Compound & Space group & System & Theory & Electron affinity χ [eV] & measured \\
\hline
Ba₂Bi₂O₂S₃ (001) & C2/m, No. 12 & half a layer of S termination above Bi, from the bulk band edges & r²SCAN+rVV10 & 3.37 & - \\
LaAlH₆ (011̄2) & R3̄m, No. 166 & H termination above 2 H, from the bulk band edges & r2SCAN & 2.82 & - \\
C₂H₂AgClN₂S₂ (010) & P2₁2₁2₁, No. 19 & H termination above S, N and C, from the bulk band edges & HSE06 & 2.63 & - \\
CdS (011̄2) & R3m, No. 160 & half a layer of S termination above Cd, from the bulk band edges & r²SCAN+rVV10 & 5.24 & CdS (P63mc): electron affinity = 4.5 eV \\